Calculated properties

rhombohedral Mg₃Rh₂Ga₂ in R3̄m; r²SCAN; L* 77; CIE a* 0.00; b* 5; CIE 1976 a,b chroma 5
tetragonal KMnCl₂F in P4/mmm; r2SCAN+U; electron effective mass m* 0.44 m₀
PdPt9Sb2 in P4/mmm; r²SCAN; mean Bader basin volume V_Bader of Pd 14.0 Å^3; mean Bader basin volume V_Bader of Pt 16.7 Å^3; mean Bader basin volume V_Bader of Sb 14.8 Å^3
In4VCl6 in P4/mnc; r2SCAN+U+rVV10; calculated Eg (direct) 1.78 eV